DFT results

r2SCAN+rVV10 run on silanol-terminated SiO₂(101) in the α-cristobalite structure, α_OH = 4.9 OH/nm² (single silanols only), reaction O-Co(iPr-amd)* + H2O + H2O → O-Co(OH)* + HiPr-amd + H2O (co-reactant's ligand exchange; following O-H* + Co(iPr-amd)2 → O-Co(iPr-amd)* + HiPr-amd; the grafted Co is bonded to one O and one OH of the surface; iPr-amd = N,N'-diisopropylacetamidinato), lateral cell area of 1.63 nm² (remark: the reference surface isn't in its lowest form; the reference surface relaxed to a lower form) finished: net Bader charge of the reacting Co atom at the saddle point = 1.33 e